Calculated properties

compound & method & remark & Gibbs adsorption energy within the harmonic approximation at 200 °C and 10 Pa [eV] & Gibbs adsorption energy within the harmonic approximation at 300 °C and 10 Pa [eV] & Gibbs adsorption energy within the harmonic approximation at 400 °C and 10 Pa [eV] \\
\hline
CHCCHCCO adsorbed on Rh(100) & RPBE//rev-vdW-DF2 & the same calculation in rev-vdW-DF2 missed its lab check on binding energies & -2.72 & -2.39 & -2.07 \\
O2 adsorbed on Al/Ru-terminated RuAl(110) & rev-vdW-DF2 & this method missed its lab check on binding energies; some starts fell apart, so it may be short-lived & -1.07 & -0.82 & -0.58 \\
Al(EtCp)Cl2 adsorbed on Al-terminated Ni2Al3(10-11) & RPBE//rev-vdW-DF2 & the same calculation in rev-vdW-DF2 missed its lab check on binding energies & 0.03 & 0.30 & 0.57 \\
Al(CH3CH(CH2)CH3)Cl2 adsorbed on Al-terminated D0₂₃-ZrAl3(110) & optB88-vdW//rev-vdW-DF2 & the same calculation in rev-vdW-DF2 missed its lab check on binding energies & -0.72 & -0.44 & -0.16 \\
CH2NH adsorbed on Al/Cu-terminated η2-CuAl (001) (b < c < a axis convention) & RPBE//rev-vdW-DF2 & the same calculation in rev-vdW-DF2 missed its lab check on binding energies & -0.15 & 0.13 & 0.40 \\